First-principles data

PdCo6Fe [Pmm2] by optB88-vdW => magnetic moment per atom 1.55 μB per atom
MnCo3Ga2 [P-3m1] by DFT (r2SCAN) => magnetic moment per atom 0.82 μB per atom
PtNi6Au [P4/mmm] by DFT-PBEsol => magnetic moment per atom 0.49 μB per atom
Pd2GdSi2 [I4/mmm] by LDA (VWN) => magnetic moment per atom 1.40 μB per atom
GdOH [R-3m] by r2SCAN+SOC => magnetic moment per atom 2.33 μB per atom
Co2Fe3 [P-3m1], biaxial ε_∥ = -1.5%, (0001) plane by DFT (r2SCAN) => magnetic moment per atom 2.36 μB per atom
CuPt4CoRu2 [P4/mmm], biaxial ε_∥ = -1.5%, (001) plane by r2SCAN-L => magnetic moment per atom 0.54 μB per atom
Ir2FeIn [P4/mmm], P4/mmm site ordering, fraction of unlike pairs = 33% by DFT-PBEsol => magnetic moment per atom 0.75 μB per atom